PBEsol on HSE06 geometries run on 4H-SiC, substitutional nickel on the silicon site, 4H host, h site of the Si sublattice, -1 charge state, spin-3/2, near-C3v symmetry finished: net spin on all the C atoms = 1.31 electrons, net spin on all the Ni atoms = 1.38 electrons, net spin on all the Si atoms = 0.31 electrons